First-principles data

When Ge on the N site (Ge(N)) in aluminum nitride (charge 0, spin 1/2, about C1 symmetry, nucleus: Al with 3 N at 1.88 to 1.89 Å and 1 Ge at 2.26 Å, 2.26 Å from the atom with the most spin) is calculated with HSE06, the aluminum-27 nuclear quadrupole coupling eQV_zz/h is 3.30 MHz, the EFG asymmetry parameter η is 0.45, the Voronoi spin population of the atom is 0.005 electrons, the l = 0 projected spin population in the atom's PAW sphere is -0.002 electrons, the site-projected net spin of p character (PAW sphere) is -0.002 electrons and the Nd↑ − Nd↓ in the atom's PAW sphere is 0.002 electrons. When Y on the Al site (Y(Al)) in alpha-aluminum oxide (space group #167) (charge +1, spin 1/2, about C1 symmetry, nucleus: Al with 6 O at 1.84 to 1.96 Å, 1.94 Å from the atom with the most spin) is calculated with HSE06, the aluminum-27 nuclear quadrupole coupling eQV_zz/h is 3.74 MHz, the EFG asymmetry parameter η is 0.60, the Voronoi spin population of the atom is -0.002 electrons, the l = 0 projected spin population in the atom's PAW sphere is -0.002 electrons, the site-projected net spin of p character (PAW sphere) is -0.002 electrons and the Nd↑ − Nd↓ in the atom's PAW sphere is 0.001 electrons.